Simulation summary

DFT-PBEsol gives Ca2RuSi2 (C2/m) a DOS near E_F (about ±0.4 eV) of 0.532 states/eV per atom.
DFT-PBEsol predicts that the (101) ScYAs surface (P4/nmm) (thickness t = 14.4 Å) has a DOS near E_F (about ±0.2 eV) of 1.151 states/eV per atom.
DFT-PBEsol predicts that a manganese dopant on a rhodium site in RhFe7 (Im-3m) (1/4 substitution) has an a of 5.663 Å, a ⟨d⟩ from the doped site to its 8 NNs of 2.401 Å and a ΔV_atom/V_atom of -1.868 %.
DFT-r2SCAN predicts that the (11-20) ordered Hg0.5Zn0.5Se0.25Te0.75 surface (P3m1) (thickness t = 10.9 Å) has an E_surf of 0.2 J m⁻².
DFT-PBEsol predicts that a titanium dopant on an yttrium site in InY3O6 (R-3) (1/12 substitution) has a total magnetic moment per cell of 0.926 Bohr magnetons and a maximum site-projected spin moment of 0.630 Bohr magnetons.
DFT-PBEsol predicts that the (100) Co5Fe2Ti surface (I4/mmm) (thickness t = 9.6 Å) (remark: doubtful) has a DOS near E_F (about ±0.2 eV) of 0.975 states/eV per atom, a spin polarisation near the Fermi level of -58.44 % and a maximum site-projected spin moment of 2.921 Bohr magnetons.
DFT-r2SCAN gives a gallium dopant on a gold site in ZnCu2Au (I4/mmm) (1/8 substitution) an a of 3.800 Å, a lattice parameter c of 7.462 Å, a ⟨d⟩ from the doped site to its 12 NNs of 2.627 Å and a ΔV_atom/V_atom of -0.630 %.
optB88-vdW predicts that an indium dopant on a selenium site in plumboselite (Pb3SeO5) (1/4 substitution) (remark: doubtful: it includes the strain energy of another functional's geometry) has an energy of substitution of 0.6 eV.
DFT-PBEsol predicts that the (0001) surface of TaRh3 (P63/mmc) (6.6 Å film) has a work function φ of 5.1 eV.
DFT-PBEsol gives Tl4InBr5 (I4/m) a compression modulus of 21 GPa.
DFT-HSE06 gives Ni6MnFe5 (Cm) a computed band gap E_g of 0.0 eV.
DFT-HSE06 gives a sheet of WMo2S5Te (remark: doubtful) an IP of 5.6 eV.
AM05 predicts that the (11-20) ordered Cd0.6Hg0.4Se surface (R3m) (thickness t = 4.3 Å) (remark: doubtful: it includes the strain energy of another functional's geometry) has an E_surf of 0.3 J m⁻².
HISS gives Ba2Pt3Zn6 (P-62m) a computed band gap E_g of 0.0 eV.
DFT-PBEsol gives Ga4Zr8BC3 (R-3m) a DOS near E_F (about ±0.4 eV) of 0.450 states/eV per atom, an isotropic shear modulus μ (Hill approximation) of 65.73 GPa, a VRH Young's modulus of 168.1 GPa, a single-crystal elastic constant C11 of 269.7 GPa, a single-crystal elastic constant C12 of 67.01 GPa and a single-crystal elastic constant C13 of 71.68 GPa.
optB88-vdW predicts that a neutral vacant nitrogen site (next to 3 Hf and 3 Zr) in ZrHf6C3N4 (C2/m) (42-atom supercell) has a DOS near E_F (about ±0.4 eV) of 0.230 states/eV per atom.